r2SCAN meta-GGA predicts that Cu3Au-type Nb$_{3}$Si has a N(E) within ~0.2 eV of E$_{F}$ of 0.903 states/eV per atom and a ⟨v$_{F}$⟩ of 3.123 10⁵ m/s.
DFT (PBE) predicts that ScZnAlO$_{4}$ (space group R3m, #160) (+1.5% (0001) biaxial strain, out-of-plane dimension fixed) (remark: doubtful) has a harmonic average of the effective mass of holes over crystal directions of 1.843 mₑ.